- CH₂(ads) → CH(ads) + H(ads) on NiAl(110) with mixed Al/Ni termination: RPBE//rev-vdW-DF2 (remark: not checked against measurements) reaction energy (each species adsorbed separately) -0.32 eV
- the reaction CH3CCCCH2* → CH2CCCCH2* + H* on Ru/Si-terminated CsCl-type RuSi(110): optB88-vdW//rev-vdW-DF2 (remark: not checked against measurements) reaction energy (each species adsorbed separately) 0.38 eV
- CNH₂(a) → NH₂(a) + C(a) on the ruthenium (101̄1) surface: RPBE//rev-vdW-DF2 (remark: not checked against measurements) reaction energy (each species adsorbed separately) -0.67 eV
- clean W(110), reaction SiH3(NiPr2) → SiH2(NiPr2)* + H* (SiH3(NiPr2) = (diisopropylamino)silane) at a full inhibitor layer of (dimethylamino)trimethylsilane (bound by SiMe3(NMe2) → SiC5H14N* + ½ H2; 2.0 per nm²), lateral cell area: 1.48 nm²: optB88-vdW//r2SCAN+rVV10 (remark: not checked against measurements; other bonds change too; the inhibitors move aside, over an unknown barrier) reaction energy (from the separated reactants to the adsorbed products) -2.33 eV
- (0001)-oriented α-quartz (SiO₂) with 9.7 × 10¹⁴ geminal surface hydroxyls per cm², etch step (*O)SiCl3 + HCl(g) + H2O(g) → *OH + H2O(g) + SiCl4(g) (HCl breaking the last Si-O back bond, with H2O as the proton's relay; once the site has reacted with 1 HCl), periodic slab with a lateral area of 1.44 nm²: r2SCAN+rVV10 (remark: not checked against measurements) reaction energy (from the separated reactants to the separated products) 0.09 eV, reaction energy (from the separated reactants to the adsorbed products, before desorption) -0.67 eV, desorption energy of both gaseous products 0.76 eV
- conversion of surface-bound Si₂H₆ to surface-bound SiH₃SiH₂ and one H adatom on Ir(111) with acac preadsorbed at an areal density of 3.1 nm⁻², 1.61 nm² cell, acac: acetylacetonate: optB88-vdW//rev-vdW-DF2 (remark: not checked against measurements; it may split as it lands; the layer rearranges into a lower form than its reference; the layer rearranges into a higher form than its reference, and a lower one may exist; the layer has a lower arrangement that the search missed; the search may have missed a lower arrangement of the layer) reaction energy (each species adsorbed separately) -1.12 eV
- the reaction MoF5* → MoF4* + F* on Mo(110) precovered with 23.2 B per nm², 1.12 nm² cell: RPBE//rev-vdW-DF2 (remark: this method puts whole depositions too far uphill; a ligand has nearly left the adsorbed molecule; an adsorbed state may be short-lived) reaction energy (each species adsorbed separately) -1.40 eV
- clean InP(110) surface, reaction Zn (adatom) + In (top layer) → Zn (top layer) + In (adatom) (an adatom's exchange into the top layer), 1.47 nm² slab cell: HSE06-D3(BJ)//r2SCAN+rVV10 (remark: not checked against measurements) reaction energy -0.34 eV
- reaction Al(Cp)* → Al* + (Cp)* on Al/Sc-terminated Al3Sc(111): optB88-vdW//rev-vdW-DF2 (remark: this method puts whole depositions too far uphill) reaction energy (each species adsorbed separately) -0.63 eV
- H-capped silicon (100)-(2×1) surface, one H on each atom of the dimers, reaction Si-H* + MoO2Br2 → Si-(MoO2Br2·H)*, lateral cell area: 1.18 nm²: optB88-vdW//r2SCAN+rVV10 (remark: not checked against measurements) reaction energy (from the separated reactants to the adsorbed products) -0.73 eV
- amorphous TiO₂ film surface with an areal OH density of 4.1/nm², reaction O-H* + MoO2Cl2 → O-MoO2Cl* + HCl at a full inhibitor layer of butanethiol (bound by BuSH + OH* → C4H9S* + H2O; 2.7 per nm²), lateral cell area: 1.46 nm²: rev-vdW-DF2//r2SCAN+rVV10 (remark: not checked against measurements; one patch of a glass that a learned potential made; other bonds change too; the separated products may be too high) reaction energy (from the separated reactants to the separated products) -0.33 eV
- hydroxylated monoclinic ZrO2(-111), with 4.5 bridging OH per nm², carrying the product of O-H* + RuCp2 → O-Ru(C5H5)* + CpH, reaction Ru(C5H5)* + H2 → RuH* + CpH, lateral cell area: 1.33 nm²: r2SCAN+rVV10 (remark: not checked against measurements; the precursor's own reaction is doubtful) reaction energy (from the separated reactants to the adsorbed products) 0.26 eV, reaction energy (from the separated reactants to the separated products) 3.39 eV, desorption energy of the gaseous product 3.13 eV